With ωB97X-D3(BJ), we obtain for the gas-phase oxidative addition Ru(CO)3 + HBr → RuHBr(CO)3 a Hirshfeld atomic charge q(Ru) in the product of 0.25 e.